First-principles data

r²SCAN predicts that ZnBe31O32 (space group #156) has a K_0 of 221 GPa.

GGA-PBEsol predicts that Ni3InGa2 (space group P212121) has a K_0 of 148 GPa.

r²SCAN+U gives YCu2O4 (space group #15) a K_0 of 173 GPa.

r²SCAN gives Ga3Al3O8 (space group Cm) a K_0 of 106 GPa.

r²SCAN+U predicts that CaCdFeTaO6 (space group #146) has a K_0 of 170 GPa.

r²SCAN+U predicts that Ca8Cr3IrV4O24 (space group #2) has a K_0 of 195 GPa.

r²SCAN predicts that Ta7Fe17Ga8 (space group I4mm) has a K_0 of 160 GPa.

r²SCAN gives ordered Hf0.75Zr0.25O2 (space group #48) a K_0 of 197 GPa.

r²SCAN+rVV10 predicts that Na3Cu3SeS2 (space group #59) has a K_0 of 54 GPa.

r²SCAN+U gives Ni5GeO4(BO3)2 (space group Pnma) a K_0 of 190 GPa.

r²SCAN predicts that Ba4SrO4 (space group I4/m) has a K_0 of 46 GPa.

r²SCAN+rVV10 gives SbAsTe2S (space group P3m1) a K_0 of 34 GPa.

In experiments on BeO (wurtzite, P63mc), the bulk modulus is 220.1 GPa. r²SCAN gives beta-BeO a K_0 of 213 GPa.

r²SCAN+rVV10 predicts that CuIn2AsTe2 (space group #119) has a K_0 of 55 GPa.

GGA-PBEsol predicts that Ta3Be2GaC (space group #227) has a K_0 of 204 GPa.

r²SCAN+U gives CaThV2O8 (space group #82) a K_0 of 134 GPa.